First-principles data

* IrAl in Pm-3m, free-standing [100] NW (diameter 0.59 nm), 6 atoms per repeat, as Al3Ir3: PBEsol on rescaled r²SCAN geometries (remark: this method missed its lab check on elements' work functions) Φ 4.51 eV
* pseudomorphic Co on Ru(0001), 1 monolayer: r²SCAN+rVV10 electron work function 4.54 eV, shortest interfacial bond length to substrate Ru 2.51 Å, average Bader charge of the first-layer atoms 0.08 e, layer-resolved Hirshfeld spin moment per atom of the top layer, absolute value 1.95 μ_B, surface-layer d-band centre with respect to the Fermi level -1.63 eV
* Ru (ruthenium) in P6₃/mmc, free-standing (0001) slab, 0.64 nm thick,, 3 atomic layers, with 7.9 F atoms/nm² adsorbed in an ordered layer on the top face: r2SCAN meta-GGA (remark: this method missed its lab check on elements' work functions) average work function of the top and bottom surfaces 5.87 eV
* pseudomorphic Ni film on the bare Ta-terminated θ-TaN(0001) surface, 1 monolayer: r²SCAN+rVV10 (remark: the slab's magnetism may be an artefact) electron work function 3.80 eV, shortest interfacial bond length to substrate Ta 2.52 Å, average Bader charge of the first-layer atoms -0.47 e, layer-resolved Hirshfeld spin moment per atom of the top layer, absolute value 0.00 μ_B, surface-layer d-band centre with respect to the Fermi level -1.35 eV
* pseudomorphic Pd overlayer on Hf(0001), 3 monolayers: r²SCAN+rVV10 (remark: the slab's magnetism may be an artefact) electron work function 4.87 eV, shortest interfacial bond length to substrate Hf 2.69 Å, layer-resolved Hirshfeld spin moment per atom of the top layer, absolute value 0.39 μ_B, surface-layer d-band centre with respect to the Fermi level -1.57 eV
* pseudomorphic Al overlayer on Pd(110), 1 monolayer: r²SCAN+rVV10 (remark: the program warned about an electronic state; the slab's magnetism may be an artefact) electron work function 4.02 eV, shortest interfacial bond length to substrate Pd 2.42 Å, average Bader charge of the first-layer atoms 1.61 e, layer-resolved Hirshfeld spin moment per atom of the top layer, absolute value 0.01 μ_B
* an adlayer of atomic Ti on Si-terminated C54-TiSi2(111), 1.36 nm² cell: rev-vdW-DF2 (remark: the surface itself rearranges; lies above a mixture of thinner and denser layers in rev-vdW-DF2; the program warned about an electronic state; may be far too high, as forms that rebuild the surface were set aside) work function at an adsorbate density of 5.9 nm⁻² 3.88 eV, q_Bader per adsorbate (average, 5.9 nm⁻²) 0.95 e
* pseudomorphic Ti on Ta(110), 1 monolayer: r²SCAN+rVV10 electron work function 4.00 eV, shortest interfacial bond length to substrate Ta 2.75 Å, average Bader charge of the first-layer atoms 0.39 e, layer-resolved Hirshfeld spin moment per atom of the top layer, absolute value 1.63 μ_B, surface-layer d-band centre with respect to the Fermi level 1.44 eV
* layer of F adatoms on the Al-terminated (100) surface of RuAl, 1.07 nm² cell: rev-vdW-DF2 (remark: the surface itself rearranges) work function at an adsorbate density of 11.2 nm⁻² 6.30 eV, q_Bader per adsorbate (average, 11.2 nm⁻²) -0.91 e, work function at an adsorbate density of 13.0 nm⁻² 6.66 eV, q_Bader per adsorbate (average, 13.0 nm⁻²) -0.89 e, work function at an adsorbate density of 14.9 nm⁻² 6.12 eV, q_Bader per adsorbate (average, 14.9 nm⁻²) -0.90 e
* epitaxial Ti film lattice-matched in plane to bare W-terminated WC(0001), 2 monolayers: r²SCAN+rVV10 electron work function 4.22 eV, shortest interfacial bond length to substrate W 2.80 Å, layer-resolved Hirshfeld spin moment per atom of the top layer, absolute value 1.17 μ_B, surface-layer d-band centre with respect to the Fermi level 1.28 eV
* NbAs (niobium arsenide) in I4₁md, free-standing (001) slab, 2.36 nm thick,, 16 atomic layers, unlike faces with the top one Nb-terminated: r2SCAN meta-GGA (remark: this method missed its lab check on elements' work functions; magnetic here, unlike the bulk, perhaps spuriously) average work function of the top and bottom surfaces 4.46 eV
* clean cobalt (0001) surface, inhibitor layer of butanal (bound by butanal → C4H7O* + ½ H2), 1.47 nm² cell, 0.7 molecules per nm²: r²SCAN+rVV10 electron work function 4.62 eV
* one zinc atom on a free-standing graphene sheet with a single carbon vacancy, where it lands, in a periodic sheet of 71 atoms: r²SCAN+rVV10 WF, atom side 4.25 eV
* pseudomorphic Co on Nb(110), 1 monolayer: r²SCAN+rVV10 electron work function 3.86 eV, shortest interfacial bond length to substrate Nb 2.53 Å, average Bader charge of the first-layer atoms -0.33 e, layer-resolved Hirshfeld spin moment per atom of the top layer, absolute value 1.79 μ_B, surface-layer d-band centre with respect to the Fermi level -1.59 eV
* pseudomorphic Re overlayer on Au(110), 1 monolayer: r²SCAN+rVV10 (remark: includes a change of the substrate itself; a form with a torn or sheared substrate is lower) electron work function 4.80 eV, shortest interfacial bond length to substrate Au 2.66 Å, average Bader charge of the first-layer atoms 0.46 e, layer-resolved Hirshfeld spin moment per atom of the top layer, absolute value 1.09 μ_B, surface-layer d-band centre with respect to the Fermi level -0.96 eV
* pseudomorphic Rh overlayer on V(100), 1 monolayer: r²SCAN+rVV10 (remark: the slab's magnetism may be an artefact) electron work function 4.34 eV, shortest interfacial bond length to substrate V 2.47 Å, average Bader charge of the first-layer atoms -0.86 e, layer-resolved Hirshfeld spin moment per atom of the top layer, absolute value 0.00 μ_B, surface-layer d-band centre with respect to the Fermi level -2.12 eV